Relaxed structures from a DFT study of these cases:
- a 2-atom Bi cluster on 4H-SiC(0001), with one H on each top Si atom
- a single Bi adatom on 4H-SiC(0001), with one H on each top Si atom
- a 3-atom Bi cluster on 4H-SiC(0001), with one H on each top Si atom
- a 4-atom Bi cluster on 4H-SiC(0001), with one H on each top Si atom

They can include metastable forms and reference structures, such as a clean host or a free molecule. Learned potentials proposed many of the starting structures, and made any amorphous part.

A slab (Bi3C48H24Si48, net moment 1 μB), relaxed in r2SCAN+rVV10 with the first 36 atoms held:
123
Lattice="10.6518 0 0 -5.3259 9.2248 0 0 0 29.3" pbc="T T F"
H 0 0 2
H 5.326 0 2
H 2.663 1.537 2
H 7.989 1.537 2
H 0 3.075 2
H 5.326 3.075 2
H -2.663 4.612 2
H 2.663 4.612 2
H 0 6.15 2
H 5.326 6.15 2
H -2.663 7.687 2
H 2.663 7.687 2
C 0 0 3.098
C 5.326 0 3.098
C 2.663 1.537 3.098
C 7.989 1.537 3.098
C 0 3.075 3.098
C 5.326 3.075 3.098
C -2.663 4.612 3.098
C 2.663 4.612 3.098
C 0 6.15 3.098
C 5.326 6.15 3.098
C -2.663 7.687 3.098
C 2.663 7.687 3.098
Si 3.551 0 3.729
Si 8.876 0 3.729
Si 0.888 1.537 3.729
Si 6.214 1.537 3.729
Si -1.775 3.075 3.729
Si 3.551 3.075 3.729
Si 0.888 4.612 3.729
Si 6.214 4.612 3.729
Si -1.775 6.15 3.729
Si 3.551 6.15 3.729
Si -4.438 7.687 3.729
Si 0.888 7.687 3.729
C 8.876 0 5.617
C 0.888 1.537 5.617
C 6.214 1.537 5.617
C -1.775 3.075 5.617
C 3.551 3.074 5.617
C 0.888 4.611 5.617
C 6.213 4.612 5.617
C -1.775 6.149 5.617
C 3.55 6.149 5.617
C -4.438 7.687 5.617
C 0.888 7.686 5.617
C -1.775 9.224 5.617
Si 2.663 1.536 6.244
Si 7.989 1.536 6.245
Si -0.001 3.073 6.245
Si 5.325 3.073 6.245
Si 2.662 4.611 6.245
Si 7.988 4.611 6.245
Si 0 6.148 6.244
Si 5.325 6.149 6.245
Si -2.663 7.685 6.244
Si 2.663 7.686 6.245
Si 0 9.223 6.245
Si 5.325 9.223 6.244
C 2.662 1.535 8.129
C 7.988 1.536 8.129
C -0.001 3.073 8.129
C 5.324 3.073 8.129
C 2.661 4.609 8.129
C 7.988 4.61 8.129
C 0 6.147 8.128
C 5.325 6.148 8.129
C -2.663 7.685 8.129
C 2.662 7.685 8.129
C -0.001 9.223 8.129
C 5.326 9.223 8.128
Si 4.437 1.534 8.763
Si 9.763 1.534 8.763
Si 1.774 3.071 8.763
Si 7.099 3.072 8.761
Si -0.889 4.609 8.762
Si 4.436 4.609 8.761
Si 1.774 6.147 8.763
Si 7.1 6.147 8.762
Si -0.887 7.684 8.761
Si 4.437 7.685 8.761
Si -3.552 9.222 8.761
Si 1.774 9.222 8.763
C 4.438 1.536 10.656
C 9.763 1.536 10.656
C 1.775 3.073 10.656
C 7.099 3.072 10.653
C -0.888 4.61 10.654
C 4.437 4.61 10.653
C 1.774 6.148 10.657
C 7.101 6.147 10.656
C -0.887 7.685 10.653
C 4.437 7.686 10.654
C -3.551 9.223 10.653
C 1.774 9.223 10.656
Si 2.662 1.536 11.272
Si 7.988 1.536 11.272
Si 0 3.073 11.273
Si 5.325 3.075 11.271
Si 2.662 4.611 11.273
Si 7.989 4.609 11.268
Si -0.001 6.148 11.272
Si 5.323 6.148 11.267
Si -2.661 7.687 11.266
Si 2.663 7.686 11.272
Si -5.326 9.223 11.271
Si -0.001 9.223 11.272
H 2.661 1.533 12.763
H 7.986 1.538 12.763
H -0.002 3.076 12.764
H 5.328 3.079 12.763
H 2.666 4.612 12.764
H 7.992 4.602 12.76
H -0.007 6.149 12.763
H 5.315 6.147 12.759
H -2.657 7.694 12.758
H 2.665 7.686 12.763
H -0.003 9.22 12.763
H 5.328 9.217 12.763
Bi -3.588 6.253 15.456
Bi 5.581 7.698 17.435
Bi -3.081 5.543 18.183

A slab (Bi3C48H24Si48, net moment 1 μB), relaxed in r2SCAN+rVV10 with the first 36 atoms held:
123
Lattice="10.6518 0 0 -5.3259 9.2248 0 0 0 29.3" pbc="T T F"
H 0 0 2
H 5.326 0 2
H 2.663 1.537 2
H 7.989 1.537 2
H 0 3.075 2
H 5.326 3.075 2
H -2.663 4.612 2
H 2.663 4.612 2
H 0 6.15 2
H 5.326 6.15 2
H -2.663 7.687 2
H 2.663 7.687 2
C 0 0 3.098
C 5.326 0 3.098
C 2.663 1.537 3.098
C 7.989 1.537 3.098
C 0 3.075 3.098
C 5.326 3.075 3.098
C -2.663 4.612 3.098
C 2.663 4.612 3.098
C 0 6.15 3.098
C 5.326 6.15 3.098
C -2.663 7.687 3.098
C 2.663 7.687 3.098
Si 3.551 0 3.729
Si 8.876 0 3.729
Si 0.888 1.537 3.729
Si 6.214 1.537 3.729
Si -1.775 3.075 3.729
Si 3.551 3.075 3.729
Si 0.888 4.612 3.729
Si 6.214 4.612 3.729
Si -1.775 6.15 3.729
Si 3.551 6.15 3.729
Si -4.438 7.687 3.729
Si 0.888 7.687 3.729
C 3.551 0 5.617
C 8.877 0 5.617
C 0.888 1.537 5.617
C 6.214 1.538 5.617
C -1.775 3.075 5.617
C 3.551 3.075 5.617
C 0.888 4.612 5.617
C 6.214 4.612 5.617
C -1.775 6.15 5.617
C 3.551 6.15 5.617
C -4.438 7.687 5.617
C 0.888 7.688 5.617
Si 0 -0.001 6.246
Si 5.327 0 6.246
Si 2.663 1.537 6.246
Si 7.989 1.537 6.246
Si 0 3.074 6.246
Si 5.326 3.075 6.246
Si -2.663 4.612 6.246
Si 2.663 4.612 6.246
Si 0 6.15 6.246
Si 5.326 6.149 6.246
Si -2.663 7.687 6.246
Si 2.663 7.687 6.246
C 0 -0.001 8.129
C 5.327 0 8.129
C 2.663 1.536 8.129
C 7.99 1.538 8.129
C -0.001 3.075 8.129
C 5.327 3.075 8.129
C -2.663 4.613 8.129
C 2.662 4.612 8.129
C 5.326 6.149 8.129
C 0 6.15 8.129
C -2.662 7.686 8.129
C 2.663 7.687 8.13
Si 7.102 0 8.765
Si -0.887 1.537 8.765
Si 4.439 1.537 8.764
Si 1.775 3.074 8.764
Si 7.102 3.075 8.764
Si -0.888 4.613 8.764
Si 4.438 4.612 8.764
Si -3.551 6.15 8.766
Si 1.775 6.15 8.764
Si -0.887 7.688 8.766
Si 4.439 7.686 8.764
Si -3.551 9.223 8.764
C 7.103 0 10.657
C -0.888 1.537 10.657
C 4.44 1.537 10.656
C 1.774 3.074 10.656
C 7.103 3.075 10.656
C -0.889 4.613 10.655
C 4.439 4.612 10.656
C -3.551 6.149 10.659
C 1.775 6.149 10.657
C -0.887 7.686 10.658
C 4.438 7.686 10.657
C -3.551 9.223 10.655
Si 0.001 -0.001 11.272
Si 5.327 0 11.273
Si 2.664 1.536 11.271
Si 7.989 1.538 11.274
Si -0.001 3.077 11.274
Si 5.328 3.075 11.273
Si -2.662 4.612 11.276
Si 2.663 4.61 11.268
Si 0 6.149 11.275
Si 5.326 6.149 11.274
Si -2.663 7.688 11.276
Si 2.663 7.686 11.274
H 5.327 0.001 12.765
H 2.666 1.529 12.761
H 7.989 1.538 12.766
H -0.004 3.081 12.764
H 5.329 3.077 12.764
H -2.661 4.609 12.767
H 2.665 4.612 12.762
H 0.002 6.146 12.766
H 5.321 6.147 12.766
H -2.663 7.694 12.767
H 2.663 7.684 12.765
H -5.325 9.223 12.764
Bi 4.13 1.531 15.639
Bi 1.117 1.675 15.625
Bi 2.734 4.022 15.88

A slab (Bi3C48H24Si48, net moment 1 μB), relaxed in r2SCAN+rVV10 with the first 36 atoms held:
123
Lattice="10.6518 0 0 -5.3259 9.2248 0 0 0 29.3" pbc="T T F"
H 0 0 2
H 5.326 0 2
H 2.663 1.537 2
H 7.989 1.537 2
H 0 3.075 2
H 5.326 3.075 2
H -2.663 4.612 2
H 2.663 4.612 2
H 0 6.15 2
H 5.326 6.15 2
H -2.663 7.687 2
H 2.663 7.687 2
C 0 0 3.098
C 5.326 0 3.098
C 2.663 1.537 3.098
C 7.989 1.537 3.098
C 0 3.075 3.098
C 5.326 3.075 3.098
C -2.663 4.612 3.098
C 2.663 4.612 3.098
C 0 6.15 3.098
C 5.326 6.15 3.098
C -2.663 7.687 3.098
C 2.663 7.687 3.098
Si 3.551 0 3.729
Si 8.876 0 3.729
Si 0.888 1.537 3.729
Si 6.214 1.537 3.729
Si -1.775 3.075 3.729
Si 3.551 3.075 3.729
Si 0.888 4.612 3.729
Si 6.214 4.612 3.729
Si -1.775 6.15 3.729
Si 3.551 6.15 3.729
Si -4.438 7.687 3.729
Si 0.888 7.687 3.729
C 3.551 0 5.617
C 8.877 0 5.617
C 0.888 1.537 5.617
C 6.214 1.538 5.617
C -1.775 3.075 5.617
C 3.551 3.075 5.617
C 0.888 4.612 5.617
C 6.214 4.613 5.617
C -1.775 6.15 5.617
C 3.55 6.15 5.617
C -4.438 7.687 5.617
C 0.888 7.687 5.617
Si 0 0 6.246
Si 5.326 0 6.246
Si 2.664 1.537 6.246
Si 7.99 1.537 6.246
Si 0 3.074 6.246
Si 5.326 3.075 6.246
Si -2.663 4.612 6.246
Si 2.663 4.612 6.246
Si 0 6.149 6.246
Si 5.326 6.15 6.246
Si -2.663 7.687 6.246
Si 2.663 7.688 6.246
C 0.001 -0.001 8.13
C 5.326 0 8.129
C 2.664 1.537 8.129
C 7.99 1.538 8.129
C 0 3.075 8.129
C 5.327 3.075 8.129
C -2.663 4.613 8.129
C 2.662 4.612 8.129
C -0.001 6.15 8.129
C 5.326 6.15 8.129
C -2.663 7.687 8.129
C 2.663 7.687 8.129
Si 1.776 0 8.765
Si 7.101 0 8.764
Si -0.887 1.537 8.766
Si 4.439 1.538 8.765
Si 1.775 3.074 8.764
Si 7.102 3.075 8.764
Si -0.888 4.612 8.765
Si 4.438 4.612 8.764
Si -3.551 6.15 8.765
Si 1.775 6.15 8.765
Si -0.888 7.688 8.765
Si 4.438 7.687 8.764
C 1.775 -0.001 10.658
C 7.101 0 10.656
C -0.887 1.537 10.659
C 4.439 1.537 10.657
C 1.774 3.074 10.655
C 7.103 3.075 10.655
C -0.888 4.612 10.658
C 4.439 4.612 10.655
C -3.551 6.149 10.657
C 1.774 6.15 10.656
C -0.889 7.687 10.657
C 4.438 7.687 10.656
Si 0 -0.001 11.274
Si 5.326 0 11.274
Si 2.663 1.538 11.273
Si 7.988 1.538 11.274
Si 0.001 3.076 11.276
Si 5.328 3.075 11.272
Si -2.663 4.612 11.276
Si 2.662 4.611 11.271
Si 5.325 6.149 11.271
Si -0.001 6.15 11.273
Si -2.663 7.687 11.275
Si 2.663 7.688 11.274
H 5.326 -0.001 12.766
H 2.662 1.54 12.765
H 7.986 1.538 12.764
H 0.005 3.079 12.767
H 5.334 3.075 12.763
H 2.656 4.607 12.762
H 7.987 4.612 12.767
H -0.001 6.152 12.765
H 5.326 6.152 12.764
H -2.664 7.685 12.766
H 2.664 7.689 12.764
H 5.325 9.219 12.766
Bi 3.771 3.485 15.644
Bi 1.661 5.643 15.646
Bi 4.45 6.256 15.88

A slab (Bi3C48H24Si48, net moment 1 μB), relaxed in r2SCAN+rVV10 with the first 36 atoms held:
123
Lattice="10.6518 0 0 -5.3259 9.2248 0 0 0 29.3" pbc="T T F"
H 0 0 2
H 5.326 0 2
H 2.663 1.537 2
H 7.989 1.537 2
H 0 3.075 2
H 5.326 3.075 2
H -2.663 4.612 2
H 2.663 4.612 2
H 0 6.15 2
H 5.326 6.15 2
H -2.663 7.687 2
H 2.663 7.687 2
C 0 0 3.098
C 5.326 0 3.098
C 2.663 1.537 3.098
C 7.989 1.537 3.098
C 0 3.075 3.098
C 5.326 3.075 3.098
C -2.663 4.612 3.098
C 2.663 4.612 3.098
C 0 6.15 3.098
C 5.326 6.15 3.098
C -2.663 7.687 3.098
C 2.663 7.687 3.098
Si 3.551 0 3.729
Si 8.876 0 3.729
Si 0.888 1.537 3.729
Si 6.214 1.537 3.729
Si -1.775 3.075 3.729
Si 3.551 3.075 3.729
Si 0.888 4.612 3.729
Si 6.214 4.612 3.729
Si -1.775 6.15 3.729
Si 3.551 6.15 3.729
Si -4.438 7.687 3.729
Si 0.888 7.687 3.729
C 3.551 0 5.617
C 0.887 1.537 5.617
C 6.214 1.537 5.617
C -1.775 3.074 5.617
C 3.551 3.074 5.617
C 0.887 4.612 5.617
C 6.214 4.612 5.617
C -1.775 6.15 5.617
C 3.551 6.149 5.617
C -4.438 7.686 5.617
C 0.888 7.687 5.617
C 3.55 9.224 5.617
Si 2.662 1.536 6.245
Si 7.989 1.536 6.245
Si 0 3.073 6.245
Si 5.326 3.073 6.245
Si -2.663 4.611 6.245
Si 2.662 4.611 6.245
Si 0 6.148 6.245
Si 5.325 6.148 6.245
Si -2.664 7.686 6.245
Si 2.663 7.685 6.245
Si -0.001 9.224 6.244
Si 5.325 9.223 6.245
C 2.662 1.535 8.129
C 7.988 1.535 8.128
C -0.001 3.073 8.128
C 5.326 3.073 8.129
C 2.662 4.61 8.129
C 7.988 4.611 8.129
C -0.001 6.149 8.129
C 5.325 6.147 8.129
C -2.664 7.686 8.129
C 2.662 7.684 8.129
C -0.001 9.222 8.128
C 5.325 9.222 8.129
Si 4.437 1.535 8.762
Si 9.764 1.534 8.761
Si 1.774 3.072 8.762
Si 7.101 3.072 8.762
Si -0.889 4.61 8.762
Si 4.437 4.61 8.762
Si 1.774 6.146 8.764
Si 7.1 6.148 8.763
Si -0.889 7.685 8.763
Si 4.437 7.684 8.764
Si -3.552 9.222 8.763
Si 1.774 9.221 8.762
C 4.438 1.535 10.655
C 9.764 1.535 10.652
C 1.775 3.072 10.656
C 7.101 3.073 10.655
C -0.888 4.61 10.655
C 4.438 4.611 10.654
C 1.774 6.147 10.657
C 7.1 6.149 10.655
C -0.888 7.685 10.656
C 4.437 7.685 10.657
C -3.551 9.222 10.657
C 1.774 9.222 10.652
Si 10.651 -0.001 11.271
Si 2.664 1.536 11.271
Si 7.989 1.534 11.27
Si -0.001 3.073 11.268
Si 5.326 3.074 11.269
Si 2.663 4.611 11.271
Si 7.988 4.612 11.27
Si -0.001 6.148 11.272
Si 5.326 6.148 11.273
Si -2.663 7.685 11.272
Si 2.662 7.686 11.272
Si 0 9.224 11.269
H 5.329 -0.001 12.762
H 10.648 0.004 12.762
H 2.666 1.537 12.763
H 7.993 1.528 12.759
H -0.002 3.071 12.761
H 5.324 3.078 12.762
H 2.665 4.609 12.762
H 7.986 4.614 12.762
H -0.003 6.145 12.764
H 5.327 6.145 12.764
H -2.663 7.683 12.763
H 2.659 7.691 12.763
Bi 6.054 1.916 15.672
Bi 8.709 3.347 15.665
Bi 7.052 3.251 18.001

A slab (Bi3C48H24Si48, net moment 1 μB), relaxed in r2SCAN+rVV10 with the first 36 atoms held:
123
Lattice="10.6518 0 0 -5.3259 9.2248 0 0 0 29.3" pbc="T T F"
H 0 0 2
H 5.326 0 2
H 2.663 1.537 2
H 7.989 1.537 2
H 0 3.075 2
H 5.326 3.075 2
H -2.663 4.612 2
H 2.663 4.612 2
H 0 6.15 2
H 5.326 6.15 2
H -2.663 7.687 2
H 2.663 7.687 2
C 0 0 3.098
C 5.326 0 3.098
C 2.663 1.537 3.098
C 7.989 1.537 3.098
C 0 3.075 3.098
C 5.326 3.075 3.098
C -2.663 4.612 3.098
C 2.663 4.612 3.098
C 0 6.15 3.098
C 5.326 6.15 3.098
C -2.663 7.687 3.098
C 2.663 7.687 3.098
Si 3.551 0 3.729
Si 8.876 0 3.729
Si 0.888 1.537 3.729
Si 6.214 1.537 3.729
Si -1.775 3.075 3.729
Si 3.551 3.075 3.729
Si 0.888 4.612 3.729
Si 6.214 4.612 3.729
Si -1.775 6.15 3.729
Si 3.551 6.15 3.729
Si -4.438 7.687 3.729
Si 0.888 7.687 3.729
C 3.551 0 5.617
C 8.877 0 5.617
C 0.888 1.537 5.617
C 6.214 1.537 5.617
C -1.775 3.075 5.617
C 3.551 3.075 5.617
C 0.888 4.612 5.617
C 6.214 4.612 5.617
C -1.775 6.15 5.617
C 3.551 6.15 5.617
C -4.438 7.687 5.617
C 0.888 7.687 5.617
Si 0.001 0 6.245
Si 5.327 0 6.245
Si 2.664 1.537 6.245
Si 7.989 1.538 6.245
Si 0 3.075 6.245
Si 5.326 3.075 6.245
Si -2.663 4.613 6.245
Si 2.664 4.613 6.245
Si 0 6.15 6.245
Si 5.326 6.15 6.245
Si -2.663 7.688 6.245
Si 2.663 7.688 6.245
C 0.001 0 8.129
C 5.327 0.001 8.129
C 2.664 1.538 8.129
C 7.989 1.538 8.129
C 0.001 3.075 8.128
C 5.327 3.075 8.129
C -2.663 4.613 8.129
C 2.664 4.613 8.128
C 0 6.15 8.129
C 5.327 6.15 8.129
C -2.663 7.688 8.129
C 2.664 7.688 8.129
Si 1.776 0.001 8.764
Si 7.102 0 8.764
Si -0.887 1.538 8.763
Si 4.439 1.538 8.764
Si 1.776 3.075 8.762
Si 7.102 3.075 8.763
Si -0.887 4.613 8.763
Si 4.439 4.613 8.763
Si -3.55 6.151 8.763
Si 1.776 6.15 8.763
Si -0.887 7.688 8.763
Si 4.439 7.688 8.764
C 1.776 0.001 10.657
C 7.102 0 10.658
C -0.887 1.537 10.654
C 4.439 1.538 10.657
C 1.777 3.075 10.653
C 7.102 3.075 10.655
C -0.887 4.612 10.655
C 4.44 4.613 10.655
C -3.55 6.151 10.656
C 1.776 6.15 10.655
C -0.888 7.689 10.653
C 4.439 7.688 10.657
Si 0 0.001 11.274
Si 5.326 -0.001 11.273
Si 2.663 1.539 11.274
Si 7.99 1.538 11.272
Si 0.002 3.074 11.27
Si 5.327 3.075 11.273
Si -2.662 4.613 11.27
Si 2.664 4.612 11.269
Si 5.327 6.15 11.273
Si -0.001 6.152 11.27
Si -2.662 7.688 11.273
Si 2.663 7.687 11.273
H -0.002 0.004 12.764
H 2.661 1.543 12.764
H 7.993 1.542 12.764
H 0.007 3.068 12.761
H 5.329 3.077 12.764
H -2.665 4.615 12.762
H 2.665 4.61 12.761
H 5.325 6.148 12.764
H -0.004 6.158 12.76
H -2.66 7.686 12.763
H 2.661 7.683 12.764
H 0 9.221 12.764
Bi -1.356 3.685 15.642
Bi 1.155 5.353 15.658
Bi 0.036 4.291 18.074

A slab (Bi3C48H24Si48, net moment 1 μB), relaxed in PBEsol with the first 36 atoms held:
123
Lattice="10.6518 0 0 -5.3259 9.2248 0 0 0 29.3" pbc="T T F"
H 0 0 2
H 5.326 0 2
H 2.663 1.537 2
H 7.989 1.537 2
H 0 3.075 2
H 5.326 3.075 2
H -2.663 4.612 2
H 2.663 4.612 2
H 0 6.15 2
H 5.326 6.15 2
H -2.663 7.687 2
H 2.663 7.687 2
C 0 0 3.098
C 5.326 0 3.098
C 2.663 1.537 3.098
C 7.989 1.537 3.098
C 0 3.075 3.098
C 5.326 3.075 3.098
C -2.663 4.612 3.098
C 2.663 4.612 3.098
C 0 6.15 3.098
C 5.326 6.15 3.098
C -2.663 7.687 3.098
C 2.663 7.687 3.098
Si 3.551 0 3.729
Si 8.876 0 3.729
Si 0.888 1.537 3.729
Si 6.214 1.537 3.729
Si -1.775 3.075 3.729
Si 3.551 3.075 3.729
Si 0.888 4.612 3.729
Si 6.214 4.612 3.729
Si -1.775 6.15 3.729
Si 3.551 6.15 3.729
Si -4.438 7.687 3.729
Si 0.888 7.687 3.729
C 3.551 0 5.617
C 8.877 0 5.617
C 0.888 1.537 5.617
C 6.214 1.538 5.617
C -1.775 3.075 5.617
C 3.551 3.075 5.617
C 0.888 4.612 5.617
C 6.214 4.612 5.617
C -1.775 6.15 5.617
C 3.551 6.15 5.618
C -4.438 7.687 5.617
C 0.888 7.687 5.617
Si 0 -0.001 6.247
Si 5.327 0 6.247
Si 2.663 1.537 6.247
Si 7.989 1.537 6.247
Si 0 3.074 6.247
Si 5.326 3.075 6.247
Si -2.663 4.612 6.247
Si 2.663 4.612 6.247
Si 5.326 6.149 6.247
Si 0.001 6.15 6.247
Si -2.663 7.687 6.247
Si 2.663 7.687 6.247
C 0 -0.001 8.131
C 5.327 0 8.132
C 2.663 1.537 8.131
C 7.99 1.538 8.132
C 0 3.075 8.131
C 5.327 3.075 8.131
C -2.663 4.613 8.131
C 2.663 4.612 8.132
C 5.326 6.149 8.132
C 0 6.15 8.132
C -2.662 7.686 8.132
C 2.663 7.687 8.133
Si 1.776 -0.001 8.767
Si 7.102 0 8.767
Si -0.887 1.537 8.767
Si 4.439 1.538 8.766
Si 1.775 3.074 8.767
Si 7.102 3.075 8.767
Si -0.887 4.613 8.766
Si 4.438 4.612 8.767
Si -3.55 6.15 8.768
Si 1.776 6.149 8.767
Si -0.887 7.688 8.768
Si 4.439 7.687 8.767
C 7.103 0 10.661
C -0.887 1.537 10.66
C 4.44 1.538 10.658
C 1.775 3.074 10.66
C 7.103 3.075 10.659
C -0.888 4.614 10.658
C 4.439 4.612 10.66
C -3.55 6.15 10.661
C 1.776 6.149 10.662
C -0.887 7.688 10.662
C 4.439 7.687 10.66
C -3.55 9.223 10.659
Si 0.001 0 11.276
Si 5.327 0.001 11.277
Si 2.665 1.536 11.277
Si 7.99 1.538 11.277
Si -0.001 3.077 11.278
Si 5.328 3.074 11.277
Si -2.662 4.612 11.278
Si 2.664 4.61 11.274
Si 0 6.149 11.278
Si 5.327 6.149 11.277
Si -2.663 7.688 11.279
Si 2.664 7.687 11.277
H 0.004 0.004 12.783
H 5.322 0.01 12.784
H 2.67 1.526 12.786
H 7.99 1.538 12.78
H 0 3.076 12.784
H 5.325 3.068 12.783
H -2.661 4.611 12.781
H 2.665 4.609 12.785
H 0.001 6.147 12.781
H 5.324 6.148 12.781
H -2.663 7.691 12.782
H 2.664 7.686 12.781
Bi 4.097 1.597 15.545
Bi 1.101 1.738 15.524
Bi 2.703 4.065 15.821

A slab (Bi3C48H24Si48, net moment 1 μB), relaxed in rev-vdW-DF2 with the first 36 atoms held:
123
Lattice="10.6518 0 0 -5.3259 9.2248 0 0 0 29.3" pbc="T T F"
H 0 0 2
H 5.326 0 2
H 2.663 1.537 2
H 7.989 1.537 2
H 0 3.075 2
H 5.326 3.075 2
H -2.663 4.612 2
H 2.663 4.612 2
H 0 6.15 2
H 5.326 6.15 2
H -2.663 7.687 2
H 2.663 7.687 2
C 0 0 3.098
C 5.326 0 3.098
C 2.663 1.537 3.098
C 7.989 1.537 3.098
C 0 3.075 3.098
C 5.326 3.075 3.098
C -2.663 4.612 3.098
C 2.663 4.612 3.098
C 0 6.15 3.098
C 5.326 6.15 3.098
C -2.663 7.687 3.098
C 2.663 7.687 3.098
Si 3.551 0 3.729
Si 8.876 0 3.729
Si 0.888 1.537 3.729
Si 6.214 1.537 3.729
Si -1.775 3.075 3.729
Si 3.551 3.075 3.729
Si 0.888 4.612 3.729
Si 6.214 4.612 3.729
Si -1.775 6.15 3.729
Si 3.551 6.15 3.729
Si -4.438 7.687 3.729
Si 0.888 7.687 3.729
C 3.551 0 5.624
C 8.876 -0.001 5.624
C 0.888 1.537 5.624
C 6.214 1.536 5.624
C -1.775 3.075 5.624
C 3.551 3.075 5.624
C 0.888 4.612 5.624
C 6.214 4.612 5.624
C -1.775 6.15 5.624
C 3.551 6.15 5.625
C -4.438 7.688 5.625
C 0.888 7.687 5.624
Si 0 0 6.259
Si 2.663 1.537 6.259
Si 7.989 1.537 6.259
Si 0 3.075 6.259
Si 5.327 3.074 6.259
Si -2.663 4.612 6.259
Si 2.663 4.612 6.259
Si 0 6.149 6.259
Si 5.327 6.15 6.259
Si -2.663 7.687 6.259
Si 2.663 7.687 6.259
Si 0 9.224 6.259
C 0 0 8.149
C 2.664 1.537 8.149
C 7.989 1.536 8.149
C 0 3.074 8.149
C 5.327 3.074 8.149
C -2.663 4.612 8.149
C 2.664 4.612 8.149
C 0.001 6.149 8.149
C 5.327 6.15 8.15
C -2.663 7.687 8.15
C 2.663 7.686 8.15
C 0 9.223 8.15
Si 1.775 0 8.788
Si -0.888 1.537 8.789
Si 4.439 1.537 8.788
Si 1.775 3.075 8.788
Si 7.102 3.074 8.788
Si -0.888 4.612 8.787
Si 4.44 4.612 8.788
Si -3.55 6.149 8.79
Si 1.775 6.149 8.789
Si -0.888 7.686 8.789
Si 4.439 7.687 8.789
Si 1.775 9.224 8.789
C -0.887 1.537 10.689
C 4.439 1.537 10.687
C 1.776 3.074 10.687
C 7.103 3.074 10.687
C -0.888 4.614 10.686
C 4.439 4.611 10.687
C -3.551 6.149 10.691
C 1.776 6.149 10.689
C -0.888 7.687 10.69
C 4.439 7.686 10.689
C -3.551 9.224 10.687
C 1.776 9.224 10.689
Si 0.001 -0.001 11.312
Si 5.326 0 11.311
Si 2.664 1.536 11.311
Si 7.99 1.537 11.312
Si -0.001 3.077 11.311
Si 5.328 3.074 11.312
Si -2.662 4.611 11.311
Si 2.664 4.611 11.308
Si 0 6.149 11.312
Si 5.326 6.149 11.313
Si -2.663 7.688 11.314
Si 2.664 7.687 11.312
H 5.327 0.002 12.813
H 2.667 1.527 12.811
H 7.989 1.538 12.814
H -0.004 3.082 12.811
H 5.33 3.075 12.812
H -2.66 4.609 12.812
H 2.665 4.614 12.811
H 0.001 6.147 12.813
H 5.323 6.147 12.814
H -2.664 7.691 12.815
H 2.663 7.685 12.814
H -5.325 9.221 12.814
Bi 4.126 1.558 15.695
Bi 1.097 1.701 15.68
Bi 2.72 4.052 15.931

A slab (Bi3C48H24Si48, net moment 1 μB), relaxed in PBEsol with the first 36 atoms held:
123
Lattice="10.6518 0 0 -5.3259 9.2248 0 0 0 29.3" pbc="T T F"
H 0 0 2
H 5.326 0 2
H 2.663 1.537 2
H 7.989 1.537 2
H 0 3.075 2
H 5.326 3.075 2
H -2.663 4.612 2
H 2.663 4.612 2
H 0 6.15 2
H 5.326 6.15 2
H -2.663 7.687 2
H 2.663 7.687 2
C 0 0 3.098
C 5.326 0 3.098
C 2.663 1.537 3.098
C 7.989 1.537 3.098
C 0 3.075 3.098
C 5.326 3.075 3.098
C -2.663 4.612 3.098
C 2.663 4.612 3.098
C 0 6.15 3.098
C 5.326 6.15 3.098
C -2.663 7.687 3.098
C 2.663 7.687 3.098
Si 3.551 0 3.729
Si 8.876 0 3.729
Si 0.888 1.537 3.729
Si 6.214 1.537 3.729
Si -1.775 3.075 3.729
Si 3.551 3.075 3.729
Si 0.888 4.612 3.729
Si 6.214 4.612 3.729
Si -1.775 6.15 3.729
Si 3.551 6.15 3.729
Si -4.438 7.687 3.729
Si 0.888 7.687 3.729
C 3.551 0 5.617
C 8.877 -0.001 5.617
C 0.888 1.537 5.617
C 6.214 1.537 5.617
C -1.775 3.075 5.617
C 3.551 3.075 5.617
C 0.888 4.612 5.617
C 6.214 4.612 5.617
C 3.551 6.149 5.617
C -1.775 6.15 5.617
C -4.438 7.687 5.617
C 0.888 7.687 5.617
Si 0 0 6.247
Si 5.326 0 6.247
Si 2.663 1.538 6.247
Si 7.99 1.537 6.247
Si 0.001 3.075 6.247
Si 5.327 3.075 6.247
Si -2.662 4.612 6.247
Si 2.663 4.612 6.247
Si 0 6.15 6.247
Si 5.326 6.149 6.247
Si -2.663 7.688 6.247
Si 2.663 7.687 6.247
C 5.327 0 8.131
C 2.664 1.538 8.132
C 7.99 1.537 8.131
C 0 3.075 8.131
C 5.327 3.075 8.131
C -2.662 4.613 8.131
C 2.664 4.612 8.132
C 5.327 6.149 8.132
C 0 6.151 8.132
C -2.662 7.688 8.132
C 2.663 7.686 8.131
C -5.325 9.224 8.131
Si 1.776 0 8.767
Si 7.102 0 8.766
Si -0.886 1.537 8.765
Si 4.439 1.538 8.766
Si 1.776 3.075 8.767
Si 7.103 3.075 8.766
Si -0.887 4.613 8.766
Si 4.439 4.612 8.767
Si 1.776 6.149 8.767
Si -3.55 6.15 8.767
Si -0.887 7.688 8.767
Si 4.439 7.687 8.767
C 1.776 -0.001 10.66
C -0.886 1.537 10.657
C 4.439 1.537 10.659
C 1.776 3.074 10.66
C 7.102 3.075 10.659
C -0.887 4.612 10.659
C 4.439 4.613 10.66
C 1.776 6.149 10.66
C -3.551 6.15 10.66
C -0.887 7.687 10.661
C 4.438 7.687 10.66
C 1.776 9.223 10.658
Si 0 0 11.276
Si 5.327 0 11.276
Si 2.664 1.536 11.276
Si 7.99 1.535 11.276
Si 0 3.074 11.274
Si 5.327 3.074 11.275
Si -2.662 4.612 11.276
Si 2.664 4.612 11.277
Si 0.001 6.149 11.277
Si 5.326 6.15 11.278
Si -2.663 7.687 11.278
Si 2.663 7.687 11.277
H -0.001 0.002 12.78
H 5.33 0.005 12.782
H 2.666 1.537 12.78
H 7.991 1.536 12.781
H -0.006 3.074 12.781
H 5.327 3.07 12.785
H -2.657 4.609 12.785
H 2.664 4.612 12.78
H 0 6.147 12.78
H 5.326 6.15 12.782
H -2.663 7.687 12.781
H 2.662 7.689 12.78
Bi 6.015 2.007 15.622
Bi 8.653 3.436 15.611
Bi 6.994 3.365 17.923
